{"compound": "amorphous InGaZnO4", "system": "O atom (neighbours Ga at 1.90 Å (which has 5 O), Zn at 1.98 Å (5 O), In at 2.10 Å (4 O); H at 2.25 Å; 2.25 Å from the defect) at an O vacancy holding two H (charge +1; as two H on metals; the missing O was bonded to 2 In, 1 Ga and 1 Zn; nearest metals In at 2.1 Å, Zn at 2.2 Å, Ga at 2.3 Å, In at 2.7 Å and Zn at 3.1 Å)", "method": "LAK on r²SCAN geometries", "remark": "a learned potential made the glass; the structure isn't a minimum in HSE06; this form is never the stable one in HSE06", "isotropic ¹⁷O hyperfine coupling [MHz]": -46.6, "principal ¹⁷O hyperfine value (smallest in size) [MHz]": -28.1, "principal ¹⁷O hyperfine value (middle in size) [MHz]": -28.9, "principal ¹⁷O hyperfine value (largest in size) [MHz]": -82.9}